DFT results

According to r2SCAN meta-GGA, a dilute Si solute in AlB2-type YB2 (space group P6/mmm) has a ΔH_sol(Si on B site) of -1.02 eV, a solution energy of Si on the B site at saturation of 0.98 eV and a ΔV per Si-for-B substitution of 9.1 Å³.